Relaxed structures from a DFT study of OCHCC(O)O adsorbed on Ir(100)

They can include metastable forms and reference structures, such as a clean host or a free molecule. Learned potentials proposed many of the starting structures, and made any amorphous part.

A slab (C3HIr80O3), relaxed in rev-vdW-DF2 with the first 48 atoms held:
87
Lattice="10.9144 0 0 0 10.9144 0 0 0 25" pbc="T T F"
Ir 0 0 6
Ir 2.729 0 6
Ir 5.457 0 6
Ir 8.186 0 6
Ir 0 2.729 6
Ir 2.729 2.729 6
Ir 5.457 2.729 6
Ir 8.186 2.729 6
Ir 0 5.457 6
Ir 2.729 5.457 6
Ir 5.457 5.457 6
Ir 8.186 5.457 6
Ir 0 8.186 6
Ir 2.729 8.186 6
Ir 5.457 8.186 6
Ir 8.186 8.186 6
Ir 1.364 1.364 7.929
Ir 4.093 1.364 7.929
Ir 6.822 1.364 7.929
Ir 9.55 1.364 7.929
Ir 1.364 4.093 7.929
Ir 4.093 4.093 7.929
Ir 6.822 4.093 7.929
Ir 9.55 4.093 7.929
Ir 1.364 6.822 7.929
Ir 4.093 6.822 7.929
Ir 6.822 6.822 7.929
Ir 9.55 6.822 7.929
Ir 1.364 9.55 7.929
Ir 4.093 9.55 7.929
Ir 6.822 9.55 7.929
Ir 9.55 9.55 7.929
Ir 0 0 9.859
Ir 2.729 0 9.859
Ir 5.457 0 9.859
Ir 8.186 0 9.859
Ir 0 2.729 9.859
Ir 2.729 2.729 9.859
Ir 5.457 2.729 9.859
Ir 8.186 2.729 9.859
Ir 0 5.457 9.859
Ir 2.729 5.457 9.859
Ir 5.457 5.457 9.859
Ir 8.186 5.457 9.859
Ir 0 8.186 9.859
Ir 2.729 8.186 9.859
Ir 5.457 8.186 9.859
Ir 8.186 8.186 9.859
Ir 1.381 1.355 11.834
Ir 4.094 1.367 11.825
Ir 6.82 1.38 11.81
Ir 9.557 1.364 11.807
Ir 1.377 4.076 11.829
Ir 4.094 4.095 11.828
Ir 6.81 4.088 11.829
Ir 9.551 4.095 11.809
Ir 1.368 6.829 11.821
Ir 4.092 6.822 11.824
Ir 6.805 6.84 11.832
Ir 9.543 6.816 11.804
Ir 1.365 9.542 11.811
Ir 4.095 9.545 11.826
Ir 6.819 9.551 11.81
Ir 9.547 9.552 11.805
Ir 8.199 0.005 13.628
Ir 8.211 2.733 13.634
Ir 10.894 2.728 13.638
Ir 2.722 5.455 13.63
Ir 5.459 5.47 13.637
Ir 8.189 5.46 13.637
Ir 10.906 5.455 13.637
Ir 8.202 8.186 13.634
Ir 10.878 8.18 13.631
Ir 10.896 10.908 13.636
Ir 5.546 0.016 13.669
Ir 2.662 2.738 13.705
Ir 5.536 2.737 13.701
Ir 2.627 8.151 13.693
Ir 5.518 8.198 13.704
Ir 2.659 10.898 13.724
C 4.212 0.088 15.188
O 4.122 2.532 15.266
O 4.008 8.554 15.257
C 3.555 9.802 15.59
C 4.032 1.332 15.998
H 2.851 9.788 16.43
O 3.819 1.373 17.18

A slab (C3HIr80O3), relaxed in rev-vdW-DF2 with the first 48 atoms held:
87
Lattice="10.9144 0 0 0 10.9144 0 0 0 25" pbc="T T F"
Ir 0 0 6
Ir 2.729 0 6
Ir 5.457 0 6
Ir 8.186 0 6
Ir 0 2.729 6
Ir 2.729 2.729 6
Ir 5.457 2.729 6
Ir 8.186 2.729 6
Ir 0 5.457 6
Ir 2.729 5.457 6
Ir 5.457 5.457 6
Ir 8.186 5.457 6
Ir 0 8.186 6
Ir 2.729 8.186 6
Ir 5.457 8.186 6
Ir 8.186 8.186 6
Ir 1.364 1.364 7.929
Ir 4.093 1.364 7.929
Ir 6.822 1.364 7.929
Ir 9.55 1.364 7.929
Ir 1.364 4.093 7.929
Ir 4.093 4.093 7.929
Ir 6.822 4.093 7.929
Ir 9.55 4.093 7.929
Ir 1.364 6.822 7.929
Ir 4.093 6.822 7.929
Ir 6.822 6.822 7.929
Ir 9.55 6.822 7.929
Ir 1.364 9.55 7.929
Ir 4.093 9.55 7.929
Ir 6.822 9.55 7.929
Ir 9.55 9.55 7.929
Ir 0 0 9.859
Ir 2.729 0 9.859
Ir 5.457 0 9.859
Ir 8.186 0 9.859
Ir 0 2.729 9.859
Ir 2.729 2.729 9.859
Ir 5.457 2.729 9.859
Ir 8.186 2.729 9.859
Ir 0 5.457 9.859
Ir 2.729 5.457 9.859
Ir 5.457 5.457 9.859
Ir 8.186 5.457 9.859
Ir 0 8.186 9.859
Ir 2.729 8.186 9.859
Ir 5.457 8.186 9.859
Ir 8.186 8.186 9.859
Ir 1.349 1.365 11.834
Ir 4.091 1.362 11.811
Ir 6.831 1.386 11.833
Ir 9.548 1.36 11.829
Ir 1.365 4.074 11.813
Ir 4.1 4.095 11.81
Ir 6.838 4.094 11.835
Ir 9.548 4.089 11.815
Ir 1.363 6.826 11.819
Ir 4.092 6.819 11.814
Ir 6.819 6.816 11.809
Ir 9.549 6.833 11.822
Ir 1.34 9.524 11.848
Ir 9.55 9.549 11.819
Ir 4.078 9.553 11.811
Ir 6.809 9.558 11.795
Ir 2.752 2.725 13.637
Ir 5.435 2.73 13.64
Ir 0.04 5.434 13.638
Ir 2.736 5.455 13.632
Ir 5.454 5.463 13.641
Ir 2.747 8.182 13.644
Ir 5.445 8.19 13.629
Ir 8.127 8.219 13.615
Ir 2.729 10.911 13.641
Ir 5.452 10.911 13.637
Ir 8.178 10.902 13.632
Ir 10.91 10.907 13.644
Ir 0.07 2.724 13.697
Ir 8.114 2.729 13.707
Ir 8.175 5.504 13.707
Ir 0.01 8.172 13.73
O 9.555 2.945 15.257
C 9.677 5.404 15.255
O 10.226 7.716 15.692
C 9.462 4.13 16.015
C 9.778 6.594 16.073
H 9.466 6.54 17.13
O 9.22 4.046 17.191
